LDA run on W2S3Se [P3m1], at 1.5 GPa finished: calculated minimum direct band gap = 1.464 eV
PBE run on Cu2SiP2 [Pmmm, #47] finished: electronic DOS in a window of about ±0.2 eV centered on the Fermi energy = 0.430 states/eV per atom
r2SCAN run on AgCu2Br3 (silver copper bromide) [Cmcm, #63] finished: ΔEf = -0.39 eV/atom
AM05 run on HfW2N3 [P-3m1] finished: electronic DOS in a window of about ±0.2 eV centered on the Fermi energy = 0.401 states/eV per atom
GFN1-xTB (tight binding) run on CuAu-ordered Ga2PAs, ε_biax = +0.8% in the (001) plane finished: mean atomic volume = 23.3 Å^3/atom
PET-OMat-S (machine-learned potential) run on CdNiS2 [R3m] (remark: without LO-TO splitting) finished: maximum zone-center phonon frequency (no LO-TO splitting) = 334 cm^-1
optB88-vdW run on hcp silver [P6_3/mmc, #194], ε_biax = +1.2% in the (10-10) plane finished: electronic DOS in a window of about ±0.2 eV centered on the Fermi energy = 0.280 states/eV per atom, Fermi velocity averaged over the Fermi surface = 13.78 10⁵ m/s, average of the two in-plane principal stresses (tension taken as positive) = 1.688 GPa
r2SCAN run on Pb4SnS3Se2 [I4mm, #107], +1% uniaxial deformation along [100], cell otherwise fixed finished: elastic strain energy = 0.737 meV atom⁻¹, uniaxial normal stress (compression negative) = 0.911 GPa